{"formula": "ordered ZnS0.2Te0.8", "sg": "Cm, no. 8", "xc": "DD-RSH-CAM", "calculated widest band gap in the vicinity of the Fermi level [eV]": 2.259, "calculated energy separation between the highest filled and lowest empty states [eV]": 2.259}
{"formula": "In2Ga3P3S3", "sg": "Pm", "xc": "r2SCAN meta-GGA", "calculated widest band gap in the vicinity of the Fermi level [eV]": 1.572, "calculated energy separation between the highest filled and lowest empty states [eV]": 1.572}
{"formula": "SrTeO4", "sg": "I4_1/a, no. 88", "case": "neutral O-site vacancy (V(O)), 24-atom supercell", "xc": "r2SCAN meta-GGA", "mean radial displacement of the defect's first coordination shell (positive outward) [Å]": -0.058, "greatest distance moved by any host atom [Å]": 0.472}
{"formula": "SrCaIn2Al2Te5Se3", "sg": "P1, no. 1", "xc": "r2SCAN meta-GGA", "me* [m₀]": 0.25}
{"formula": "Rb2KMnF6", "sg": "I4/m", "case": "O substituting for F (4-fold site), 1 in 18", "xc": "HSE06 hybrid DFT", "calculated widest band gap in the vicinity of the Fermi level [eV]": 3.596, "calculated energy separation between the highest filled and lowest empty states [eV]": 3.596, "net magnetic moment of the simulation cell (spin only) [μB]": 11, "highest spin magnetic moment among all atomic sites [μB]": 3.479}
{"formula": "intermetallic FeRh2Al3", "sg": "P4/mmm, no. 123", "case": "neutral Fe-site vacancy (V(Fe)), 24-atom supercell", "xc": "rMS-RPBEl", "average DOS within approximately ±0.4 eV of the Fermi level [states/eV per atom]": 0.302}
{"formula": "Nb4AlGeC2", "sg": "P-6m2, no. 187", "case": "neutral Nb-on-Ge antisite defect (Nb(Ge)), 32-atom cell, μi = μi(pure element)", "xc": "HSE06 hybrid DFT", "remark": "doubtful: it includes the strain energy of another functional's geometry", "defect formation enthalpy ΔHf [eV]": 1.74}
{"formula": "MgCdSSe", "sg": "Cm, no. 8", "case": "(010) slab, 10.4 Å thick film", "xc": "r2SCAN meta-GGA", "ionisation energy [eV]": 6.33}
{"formula": "intermetallic Zr3Mo2", "sg": "I4/mmm, no. 139", "xc": "r2SCAN meta-GGA", "average DOS within approximately ±0.4 eV of the Fermi level [states/eV per atom]": 1.348}
{"formula": "barium bismuth oxide Ba5Bi2O2", "sg": "C2/m, no. 12", "xc": "HSE06 hybrid DFT", "calculated energy gap [eV]": 1.42}
{"formula": "Sc3Pd2Zn7", "sg": "C2/m", "case": "neutral Sc vacancy (15-fold site), 36-atom cell", "xc": "HSE06 hybrid DFT", "average DOS within approximately ±0.4 eV of the Fermi level [states/eV per atom]": 0.480}
{"formula": "intermetallic CaIr2RhAl4", "sg": "R-3m, no. 166", "xc": "PET-OMat-S (machine-learned potential)", "bulk modulus K [GPa]": 92}
{"formula": "Ta2VRh", "sg": "P42/mmc", "case": "Sc substituting for Ta, 1 in 16", "xc": "optB88-vdW", "average DOS within approximately ±0.4 eV of the Fermi level [states/eV per atom]": 0.876}
{"formula": "intermetallic Ti2WRu", "sg": "P4/mmm, no. 123", "case": "(110) slab, 6.5 Å thick film", "xc": "HSE06 hybrid DFT", "work function Φ [eV]": 4.58}
{"formula": "Cs2KInCl6", "sg": "Fm-3m", "case": "Cd substituting for In, 1 in 4", "xc": "HSE12s", "calculated widest band gap in the vicinity of the Fermi level [eV]": 4.895, "calculated energy separation between the highest filled and lowest empty states [eV]": 0.000, "net magnetic moment of the simulation cell (spin only) [μB]": 1, "highest spin magnetic moment among all atomic sites [μB]": 0.142}
{"formula": "intermetallic Zr2MnRh", "sg": "P4/mmm, no. 123", "case": "(110) slab, 6.8 Å thick film", "xc": "HISS", "spin polarisation of the electronic states near the Fermi level [%]": -26.20, "highest spin magnetic moment among all atomic sites [μB]": 3.937}
{"formula": "intermetallic YPdGa2", "sg": "Cmcm, no. 63", "xc": "DFT (PBEsol)", "average DOS within approximately ±0.4 eV of the Fermi level [states/eV per atom]": 0.424}
{"formula": "intermetallic Fe3Ni3Pt", "sg": "I4mm, no. 107", "xc": "EV93", "average DOS within approximately ±0.4 eV of the Fermi level [states/eV per atom]": 0.945, "spin polarisation of the electronic states near the Fermi level [%]": -59.67, "highest spin magnetic moment among all atomic sites [μB]": 2.858}
{"formula": "TaW3S5Se3", "sg": "Cm, no. 8", "case": "neutral Se-on-W antisite defect (Se(W)) (site 2 of 3), 24-atom cell, μi = μi(pure element)", "xc": "vdW-DF-cx", "remark": "doubtful: it includes the strain energy of another functional's geometry", "defect formation enthalpy ΔHf [eV]": 4.69}
{"formula": "intermetallic MnPd14Ga", "sg": "P4/mmm, no. 123", "case": "neutral N interstitial (N(i)), 32-atom supercell", "xc": "r2SCAN meta-GGA", "average DOS within approximately ±0.4 eV of the Fermi level [states/eV per atom]": 0.964, "spin polarisation of the electronic states near the Fermi level [%]": -7.06, "net magnetic moment of the simulation cell (spin only) [μB]": 10.68, "highest spin magnetic moment among all atomic sites [μB]": 4.262}
{"formula": "thortveitite-type Sc2Ge2O7", "sg": "C2/m, no. 12", "case": "Te substitutional on Ge (Te(Ge)), 1 out of 6", "xc": "PET-OMat-S (machine-learned potential)", "ΔE_sub [eV]": 3.40}
{"formula": "K2AgCoH6", "sg": "P-3m1", "case": "neutral K vacancy, 30-atom cell, from the pure elements", "xc": "DFT (PBEsol)", "defect formation enthalpy ΔHf [eV]": 2.73}
{"formula": "CaTi2O4-type MgAl2O4", "case": "Nb substitutional on Mg (Nb(Mg)), 1 out of 10", "xc": "r2SCAN meta-GGA", "ΔE_sub [eV]": 6.00}
{"formula": "intermetallic Ru2Cu7Al3", "sg": "P3m1, no. 156", "case": "Zn substitutional on Cu (Zn(Cu)) (next to 4 Al and 10 Cu), dopant: Zn, 14.3%", "xc": "BEEF-vdW", "average DOS within approximately ±0.4 eV of the Fermi level [states/eV per atom]": 0.546}
{"formula": "In2SeS", "sg": "Pmn21", "case": "(110) surface, 7.6 Å film", "xc": "HISS+SOC", "conduction band minimum below the vacuum level [eV]": 4.60}
{"formula": "PtCu2", "sg": "P-3m1", "case": "(11-20) surface, 8.0 Å film", "xc": "EV93", "calculated energy gap [eV]": 0.00}
{"formula": "InGaNAs", "sg": "Cm", "xc": "DFT (PBEsol)", "average DOS within approximately ±0.2 eV of the Fermi level [states/eV per atom]": 0.146, "Hill shear modulus [GPa]": 30.34, "isotropic Young's modulus in the Voigt–Reuss–Hill (VRH) scheme [GPa]": 81.67, "ν (Hill average)": 0.346, "Vickers hardness (empirical model) [GPa]": 4.582, "polycrystalline longitudinal sound velocity [km s⁻¹]": 4.600}
{"formula": "magnesium scandium germanide MgSc2Ge2", "sg": "P4/mbm, no. 127", "case": "(100) slab, 13.9 Å thick film", "xc": "DFT (PBEsol)", "specific surface energy [J m⁻²]": 1.53}
{"formula": "intermetallic YSc8", "sg": "I4/mmm, no. 139", "xc": "DFT (PBEsol)", "bulk modulus K [GPa]": 52}
{"formula": "intermetallic Nb3IrPt2", "sg": "P4/mmm, no. 123", "xc": "BLYP", "remark": "doubtful: it includes the strain energy of another functional's geometry", "enthalpy of formation [eV atom⁻¹]": -0.58}
{"formula": "rubidium tin chloride RbSnCl3", "sg": "P2_1/m, no. 11", "case": "(001) slab, 7.8 Å thick film", "xc": "HSE06 hybrid DFT", "specific surface energy [J m⁻²]": 0.04}
{"formula": "Ba4CuAgAu2O8", "sg": "I4/mmm, no. 139", "xc": "DFT (PBEsol)", "volume [A^3/atom]": 17.3}